Formula; Space group; Case; Functional; Remark; Photoluminescence linewidth at 300 K for recombination of a valence-band hole with the defect in charge state +1 [eV]
HfZrO4; P-1; O vacancy, site 2i at 0.43 0.17 0.34; DD-RSH-CAM; further charges may be stable; 0.67